S3Sc4 in Cmmm, Br_S center (site 1 of 2), 1 out of 12 | r²SCAN | substitutional energy 2.25 eV